DFT results

We ran DFT (PBEsol) on a neutral O interstitial in YLuCl₆ [#174] (relative to the pure elements, supercell of 24 atoms) (remark: doubtful: it relaxed to a cell whose proportions differ from the given one's by over 8%) and found that its formation energy is 0.44 eV.
We ran DFT (PBE) on Nb2CN [P4/mmm] (remark: doubtful) and found that its average DOS within approximately ±0.4 eV of the Fermi level is 0.462 states/eV per atom.
When the (001) surface of BeHg2Zn [P21] (12.6 Å film) is calculated with PBE+D3(BJ), the vacuum work function is 4.32 eV.
When a (0 1 0)-oriented surface of TiCoSi [#62] (7.3 Å thick film) is calculated with DFT (PBEsol), the mean nearest-neighbour (NN) spacing is 2.311 Å, the distance between the top and bottom atomic planes of the slab is 5.910 Å and the separation of the closest pair of atoms is 2.226 Å.